Computed values

In4Sb3P in #121
functional: r2SCAN+rVV10
ΔEf: -0.22 eV atom⁻¹

NdAg3Te3 in #148
functional: DFT (r2SCAN)
ΔEf: -0.69 eV atom⁻¹

SrW2O6 in Pnma
functional: hybrid DFT (HSE06)
ΔEf: -2.33 eV atom⁻¹

tetragonal SnO
functional: r2SCAN0
ΔEf: -1.29 eV atom⁻¹
lab value: formation enthalpy -285.8 kJ/mol (romarchite)

Pd8CuSb2 in #71
functional: DFT (r2SCAN)
ΔEf: -0.33 eV atom⁻¹

YZr2Ru3 in #164
functional: DFT (r2SCAN)
ΔEf: -0.59 eV atom⁻¹

Rb2Li2GeO4 in P-1
functional: DFT (r2SCAN)
ΔEf: -1.99 eV atom⁻¹

Nb2InB in P63/mmc
functional: DFT (r2SCAN)
ΔEf: -0.47 eV atom⁻¹